At the r2SCAN meta-GGA level, NbMoAs2 [P3m1] shows a density of states N(E) averaged over approximately E<sub>F</sub> ± 0.2 eV of 0.517 states/eV per atom.
According to AM05, InBSb<sub>2</sub> [P-4m2] (under uniaxial strain of -1% in the [100] direction) has a density of states N(E) averaged over approximately E<sub>F</sub> ± 0.2 eV of 0.129 states/eV per atom.